Simulation summary

When a recoiling O atom in HfO2 (monoclinic baddeleyite structure, axes a < b < c, β = 99°, bonded to 4 Hf, 192-atom cell at 0 K, kicked about 3° off the line of one of its bonds, away from that neighbour, 43° from pointing at a bonded neighbour, 129° from the c axis, on a line that passes 0.9 Å from the O atom 3.7 Å ahead, one trajectory after a recoil of 35.7 eV) is calculated with r2SCAN molecular dynamics, the number of hafnium vacancies remaining is 0.00, the number of oxygen vacancies remaining is 1, the total number of atoms left in interstitial, off-lattice or antisite positions is 1, the number of replacement atoms (excluding antisites) is 0.00 and the final PKA displacement is 4.5 Å.